Calculated properties

- hexagonal YNi3Rh2 (space group P6/mmm, No. 191): SevenNet-l3i5 (machine-learned potential) atomic volume 15.4 Å³/atom
- hexagonal Zr4AlPb (space group P-6m2, No. 187), (11-20) surface, 10.0 Å film: SevenNet-0 (machine-learned potential) γ_surf 1.05 J/m2